YRhPdIn (F-43m, cubic) by BLYP => DOS within ~0.2 eV of E$_{F}$ 0.683 states/eV per atom, average band velocity magnitude at E$_{F}$ 4.836 10⁵ m/s
ScHfRuCo (F-43m, cubic), Ni substitutional on Co, 1/8 substitution by r²SCAN (remark: doubtful: the cells may be in different spin or electronic states, so their differences needn't come from the stated change) => DOS within ~0.4 eV of E$_{F}$ 0.362 states/eV per atom, total magnetization of the cell 3.571 Bohr magnetons
TiPt$_{8}$ (I4/mmm, tetragonal), Au substitutional on Pt (next to 11 Pt and 1 Ti), 4.17% Au-doped by HSE06 => DOS within ~0.4 eV of E$_{F}$ 0.653 states/eV per atom
BaScP$_{2}$O$_{8}$ (P-3m1, trigonal), neutral H interstitial, 36-atom supercell by r²SCAN => maximum host-atom displacement 0.319 Å
ordered MoS$_{1.25}$Te$_{0.75}$ (Pm, monoclinic), neutral Mo-on-Te antisite defect (site 1 of 3), 24-atom supercell by N12 => total magnetization of the cell 1.995 Bohr magnetons, maximum spin magnetic moment on a single atom 1.410 Bohr magnetons
Pd$_{8}$In$_{2}$Bi (P4/mmm, tetragonal), neutral In vacancy defect, 33-atom supercell by r²SCAN => mean outward displacement of first-shell atoms from the defect site -0.033 Å, maximum host-atom displacement 0.071 Å
MnIr$_{3}$ (I4/mmm, tetragonal), neutral Ir vacancy defect (site 2 of 2), 32-atom supercell by r2SCAN+rVV10 => DOS within ~0.4 eV of E$_{F}$ 0.818 states/eV per atom, total magnetization of the cell 0.000 Bohr magnetons, maximum spin magnetic moment on a single atom 3.673 Bohr magnetons
ordered Mg$_{0.25}$Hg$_{0.25}$Zn$_{0.5}$Se (Cm, monoclinic) by vdW-DF-C09 => formation energy per atom -0.7 eV per atom
SrCa$_{2}$Ga$_{2}$ (I4/mmm, tetragonal) by LDA (remark: doubtful: it includes the strain energy of another functional's geometry) => formation energy per atom -0.3 eV per atom
RuNi$_{6}$Zn (P4/mmm, tetragonal) by PBEsol+DMFT => maximum dynamically screened moment of a d shell in the paramagnetic state 0.411 Bohr magnetons, instantaneous d-shell moment (maximum over sites) 1.564 Bohr magnetons
Pt$_{3}$AgZn$_{2}$ (P4/mmm, tetragonal), neutral Ag vacancy defect, 24-atom supercell by r²SCAN => DOS within ~0.4 eV of E$_{F}$ 0.305 states/eV per atom
ordered GeS$_{0.375}$Se$_{0.625}$ (P1, triclinic), neutral Ge self-interstitial, 32-atom supercell by r2SCAN+rVV10 => maximum host-atom displacement 0.827 Å
inverse Heusler Fe$_{2}$CoSi by HSE06 (remark: doubtful: the cells may be in different spin or electronic states, so their differences needn't come from the stated change) => DOS within ~0.4 eV of E$_{F}$ 0.516 states/eV per atom, spin polarization near the Fermi level -47.05 %
MoSi2-type Au$_{2}$Al, Pt substitutional on Al, 1/9 substitution by HSE06 => substitution energy E$_{sub}$ 0.9 eV
BaMo2F8 (Immm), (010) surface, 12.5 Å film by PBEsol (remark: not the ground state) => magnetic moment 0.5 μB/atom
Ca$_{3}$Ag$_{7}$Zn$_{2}$ (R-3m, rhombohedral) by SOGGA (remark: doubtful: it includes the strain energy of another functional's geometry) => formation energy per atom -0.2 eV per atom
MgScCo$_{4}$B$_{4}$ (P4/mmm, tetragonal), Zn substitutional on Mg, 1/4 substitution by PET-MAD-S 1.6 (machine-learned potential) => substitution energy E$_{sub}$ 1.1 eV
ordered Hf$_{0.5}$Ti$_{0.5}$SiO$_{4}$ (001) (Immm, orthorhombic), 9.6 Å thick film by LDA => electron affinity (EA) 6.5 eV
Zr12S6Se17Cl, sheet by vdW-DF-cx => computed widest gap in the density of states around E$_{F}$ 0.471 eV, computed ε(lowest unoccupied) − ε(highest occupied) 0.000 eV
Fe$_{3}$Co$_{3}$Ni$_{2}$ (R-3m, rhombohedral) by r²SCAN => lattice constant a 2.513 Å, c-axis lattice parameter 48.97 Å
MoAs$_{2}$ (110) (C2/m, monoclinic), 12.1 Å thick film by r²SCAN => surface formation energy 1.1 J/m^2
Ag$_{3}$Cl$_{4}$F$_{2}$ (Imm2, orthorhombic) by r2SCAN+D3(BJ) => average distance from Cl to its 2 nearest neighbors 2.432 Å
Ta$_{3}$Ru (110) (Fm-3m, cubic), 9.0 Å thick film by r²SCAN => surface formation energy 2.8 J/m^2
TaRu$_{2}$RhAl$_{2}$ (P4mm, tetragonal), neutral Ta vacancy defect (8-fold site), 48-atom supercell, elemental reference states by GAM (remark: doubtful: it includes the strain energy of another functional's geometry) => ΔE$_{f}$ 4.7 eV